DFT results

formula, space group, functional, calculated electronic band gap [eV]
Nb5Pd2, I4/mmm, DFT (LDA), 0.00